1. Al3AsSb2 (P3m1), Si substituting for Sb (site 1 of 4), 1 in 12: PBEsol (remark: doubtful) total magnetization of the cell 0.004 Bohr magnetons, highest spin moment of any atom 0.001 Bohr magnetons
2. ilmenite LiNbO3, Mo substitutional on Nb, on 1 of 8 sublattice sites: WC total magnetization of the cell 1 Bohr magnetons, highest spin moment of any atom 0.639 Bohr magnetons
3. Ge5SiN8 (F-43m), C substituting for N (next to 4 Ge), 3.12% C: revPBE+D3(BJ) total magnetization of the cell 0.999 Bohr magnetons, highest spin moment of any atom 0.210 Bohr magnetons
4. Ga2Al3As3Sb2 (Cm), neutral Sb vacancy (next to 4 Al), 30-atom cell: PBEsol (remark: doubtful: the moment doesn't fit the electron count, so bands are partly filled on this k-mesh) total magnetization of the cell 0.549 Bohr magnetons, highest spin moment of any atom 0.039 Bohr magnetons